First-principles data

Q: What does HSE06 with spin-orbit coupling give for Cu2CdSnTe3Se (Cm, #8)?
A: The SOC-included electronic gap at the HSE06 level is 0.48 eV.

Task: estimate the HSE06 with spin-orbit coupling result for Bi3AsTe3 (P21/m, #11).
Answer: SOC-included electronic gap at the HSE06 level 0.00 eV and E_inv (HSE06, negative for inverted bands) 0.35 eV

Q: What does HSE06 with spin-orbit coupling give for MgGa4SnTe4I4 (P3m1, #156)?
A: The SOC-included electronic gap at the HSE06 level is 1.38 eV.

Task: estimate the HSE06 with spin-orbit coupling result for InNHBr (Pmn21, #31).
Answer: SOC-included electronic gap at the HSE06 level 2.56 eV